Calculated properties

DFT-r2SCAN predicts that ZrMn11B [No. 1] has a net spin moment of 0.00 Bohr magnetons per atom. DFT-HSE06 predicts that C12H19NNiSi [P-1] has a calculated smallest direct band-gap energy Eg,dir of 3.82 eV and a bandgap calculated with spin–orbit coupling (SOC) of 3.76 eV. DFT-HSE06 predicts that VRuAs [P-62m] has a calculated electronic band gap of 0.00 eV. DFT-r2SCAN gives SrIn4Ga3 [No. 123] an imaginary part of the interband dielectric function at 3 eV of 18 and an imaginary part of the interband dielectric function at 5 eV of 3.2.